[MS0] Fe2LaBa3O9 (#164): D(E) averaged from about 0.4 eV below to about 0.4 eV above EF = 0.288 states/eV per atom, DOS spin polarization near EF = -92.93 %, largest local magnetic moment (spin contribution) = 1.990 μ_B
[DFT-HSE06] GaAuBa (#198), neutral Ba monovacancy (VBa), relative to the pure elements, supercell of 24 atoms (remark: doubtful: it includes the strain energy of another functional's geometry): energy of formation = 2.6 eV
[N12-SX] RuLa2SrO6 (#148), Cl at the O position (ClO), sublattice concentration 1/24: total spin magnetic moment of the cell = 7 μ_B, largest local magnetic moment (spin contribution) = 1.587 μ_B
[DFT-r2SCAN] Nb3TiC3 (#160), neutral Ti monovacancy (VTi), 28-atom simulation cell: D(E) averaged from about 0.4 eV below to about 0.4 eV above EF = 0.463 states/eV per atom